When AlPdPt2 [Fmmm] is calculated with WC, the DOS near EF (about ±0.4 eV) is 0.558 states/eV per atom.

When LaP2Sn [P4/mmm] is calculated with HLE17 (remark: doubtful), the DOS near EF (about ±0.4 eV) is 0.374 states/eV per atom.

When Ru (ruthenium) [Fm-3m] is calculated with AM05, the DOS near EF (about ±0.4 eV) is 1.076 states/eV per atom.

When MnGaGe [Fmmm] is calculated with hybrid DFT (HSE06), the DOS near EF (about ±0.4 eV) is 0.298 states/eV per atom, the spin polarisation in the vicinity of the Fermi level is -18.77 % and the maximum local spin moment is 4.024 μ_B. When MnGaGe (Cu2Sb type, P4/nmm) is measured, the ordered moment is 1.66 μB (for Mn, M(I) site).

We ran hybrid DFT (HSE06) on Ru3Ta [Pm-3m] and found that its DOS near EF (about ±0.4 eV) is 0.860 states/eV per atom and its maximum zone-centre phonon frequency ω_max of the modelled cell is 205.0 cm-1.

We ran DFT (r2SCAN) on B1 zirconium nitride and found that its DOS near EF (about ±0.4 eV) is 0.322 states/eV per atom.

When Co6LuScTi4 [I4/mmm] (at p = 2.5 GPa) is calculated with rVV10, the DOS near EF (about ±0.4 eV) is 0.870 states/eV per atom, the spin polarisation in the vicinity of the Fermi level is 14.98 % and the maximum local spin moment is 0.829 μ_B.

We ran DFT-PBEsol on AgHRb2Te [P4/mmm] and found that its DOS near EF (about ±0.4 eV) is 0.195 states/eV per atom.

We ran DFT (r2SCAN) on TiZn [Cmmm] and found that its DOS near EF (about ±0.4 eV) is 0.631 states/eV per atom and its bulk resistivity × MFP, directional mean is 45.81 10⁻¹⁶ Ω m².

We ran hybrid DFT (HSE06) on La4SeO3 [Pm-3m] and found that its DOS near EF (about ±0.4 eV) is 0.395 states/eV per atom.

We ran DFT (r2SCAN) on Al9LaSc2 [R-3m] and found that its DOS near EF (about ±0.4 eV) is 0.490 states/eV per atom.

When HfTe2 (hafnium ditelluride) [C2/m] is calculated with rVV10, the DOS near EF (about ±0.4 eV) is 0.280 states/eV per atom.